Al$_2$WO$_6$ (space group P-31m, trigonal)
functional: r2SCAN+D3(BJ)-ATM
volume: 9.3 Å³ per atom

Sr$_2$CaSnTe$_2$Se$_2$ (space group P2/m, monoclinic)
functional: HSE12
theoretical band gap: 2.49 eV

BeCdO2 (space group P-4m2)
functional: N12
volume: 10.6 Å³ per atom

CsAlSe$_3$ (space group Cc, monoclinic), (001) in-plane biaxial strain of -0.8%
functional: DFT-PBEsol
remark: doubtful: two programs disagree under PBEsol
volume: 31.7 Å³ per atom

Zr3Ta3SiAs2 (space group P-62m)
functional: rSCAN
density of states within about 0.2 eV of the Fermi level: 1.100 states/eV per atom

SnGe$_5$P$_6$ (space group Cm, monoclinic), pressure: 6 GPa
functional: HSE06+D3(BJ)
theoretical band gap: 0.00 eV

YAl$_2$Si$_2$ (space group C2/m, monoclinic)
functional: DFT (r2SCAN)
energy of formation: -0.30 eV per atom

AlBN$_2$ (space group P-4m2, tetragonal), (110) in-plane biaxial strain of +1.5%
functional: DFT-PBEsol
volume: 8.2 Å³ per atom